Simulation summary

Task: estimate the r2SCAN meta-GGA result for Tl6SiGeF14 (Cmmm) (at 4.5 GPa).
Answer: mh* (harmonic average over directions) 1.080 m_e

Q: What does DFT (PBE) give for ordered In0.25Ga0.125Al0.625N (P3m1)?
A: The mh* (harmonic average over directions) is 0.782 m_e.

Q: What does r2SCAN meta-GGA give for TiSiO4 (P2_1) (at the lattice parameters of GeSiO4)?
A: The mh* (harmonic average over directions) is 2.463 m_e.

Q: What does DFT-LDA give for Sr2H3I (P-3m1) (-1% uniaxial strain along [1-100])?
A: The mh* (harmonic average over directions) is 0.263 m_e, the total energy per atom referenced to zero strain is 0.419 meV/atom and the σ_uniaxial (tensile > 0) is -0.632 GPa.

Q: What does DFT (PBE) give for K4SnS4 (P-43m) (under biaxial strain of -0.75% in the (001) plane) (remark: doubtful)?
A: The mh* (harmonic average over directions) is 6.022 m_e.

Task: estimate the revPBE result for ordered In0.5Ga0.5N (P3m1) (-0.5% [0001] uniaxial strain).
Answer: mh* (harmonic average over directions) 0.195 m_e

Task: estimate the PBE+D3(BJ) result for Ta2Mo2O11 (R-3m) (+2.25% axial strain along [11-20] at fixed cross-section) (remark: doubtful).
Answer: mh* (harmonic average over directions) 2.422 m_e

Task: estimate the optB88-vdW result for ordered Sc0.5In0.5N (R-3m) (+1.5% [0001] uniaxial strain).
Answer: mh* (harmonic average over directions) 0.436 m_e

Q: What does r2SCAN+D3(BJ)-ATM give for CuBiCl4 (C2/m) (remark: doubtful)?
A: The mh* (harmonic average over directions) is 2.596 m_e.

Q: What does r2SCAN+rVV10 give for ordered W0.5Mo0.5O3 (Amm2) (remark: doubtful)?
A: The mh* (harmonic average over directions) is 1.624 m_e.

Task: estimate the DFT (PBE) result for cubic perovskite PbHfO3 (remark: doubtful).
Answer: mh* (harmonic average over directions) 1.637 m_e

Q: What does DFT (PBE) give for Ge3Si11 (Imm2) (P = 3 GPa)?
A: The mh* (harmonic average over directions) is 0.199 m_e.